Simulation summary

trigonal MgHgSeTe (space group P3m1, trigonal) was studied in DFT-r2SCAN (remark: without LO-TO splitting), where its highest zone-center phonon equals 285 cm⁻¹. Within MACE-MPA-0 (machine-learned potential), NaLaO2 (space group R-3m) (remark: without LO-TO splitting) is found to have a highest zone-center phonon of 403 cm⁻¹. Li2HfWO6 (space group C2) was studied in CHGNet 0.3.0 (machine-learned potential) (remark: without LO-TO splitting), where its highest zone-center phonon equals 743 cm⁻¹. cubic LaAl$_{6}$ (space group Pm$\bar{3}$m, cubic) was studied in DFT-PBEsol (remark: without LO-TO splitting), where its highest zone-center phonon equals 586 cm⁻¹. hcp Co (space group P6$_{3}$/mmc, hexagonal) was studied in DFT-PBEsol (remark: without LO-TO splitting), where its highest zone-center phonon equals 262 cm⁻¹. Within MACE-MPA-0+D3(BJ) (machine-learned potential), orthorhombic HfZrO$_{3}$Se (space group Pmm2, orthorhombic) (remark: without LO-TO splitting) is found to have a highest zone-center phonon of 576 cm⁻¹. trigonal B$_{2}$NP (space group P3m1, trigonal) was studied in PET-OMat-S (machine-learned potential) (remark: without LO-TO splitting), where its highest zone-center phonon equals 959 cm⁻¹. rhombohedral PbSiPSb (space group R3m, rhombohedral) was studied in rev-vdW-DF2 (remark: without LO-TO splitting), where its highest zone-center phonon equals 496 cm⁻¹. Within DFT-PBEsol, tetragonal MgZn$_{2}$O$_{3}$ (space group I$\bar{4}$m2, tetragonal) ((001)-plane biaxial strain: +2.4%, cell clamped out of plane) (remark: without LO-TO splitting) is found to have a highest zone-center phonon of 537 cm⁻¹. Au3Cu (space group Pm-3m) (-1% uniaxial strain along [001]) was studied in PET-OMAD-S (machine-learned potential) (remark: without LO-TO splitting), where its highest zone-center phonon equals 166 cm⁻¹. Within MACE-MPA-0 (machine-learned potential), rhombohedral Mo$_{3}$Sb$_{2}$ (space group R$\bar{3}$m, rhombohedral) (remark: without LO-TO splitting) is found to have a highest zone-center phonon of 162 cm⁻¹. Within DFT-PBE, cubic Cu$_{2}$O (space group Pn$\bar{3}$m, cubic) (-1.2% biaxial strain parallel to (111)) (remark: without LO-TO splitting) is found to have a highest zone-center phonon of 617 cm⁻¹. Experiment gives unstrained Cu2O (Pn-3m) a highest zone-centre phonon of 79 meV (Γ4- (Γ15-) mode). Within rigid-ion Morse (force field), tetragonal SrBaZr$_{2}$O$_{6}$ (space group P4/mmm, tetragonal) (remark: without LO-TO splitting) is found to have a highest zone-center phonon of 897 cm⁻¹. tetragonal Cr$_{3}$MoO$_{12}$ (space group P4, tetragonal) was studied in PET-MAD-S 1.6 (machine-learned potential) (remark: doubtful: it relaxed to a cell whose proportions differ from the given one's by over 8%; without LO-TO splitting), where its highest zone-center phonon equals 1042 cm⁻¹. tetragonal ScInN$_{2}$ (space group P4/mmm, tetragonal) (uniaxial strain ∥ [001]: +2%) was studied in DFT-PBE (remark: without LO-TO splitting), where its highest zone-center phonon equals 472 cm⁻¹. Within DFT-PBEsol, monoclinic In$_{2}$GaPAs$_{2}$ (space group Cm, monoclinic) (-1% biaxial strain parallel to (001)) (remark: without LO-TO splitting) is found to have a highest zone-center phonon of 348 cm⁻¹.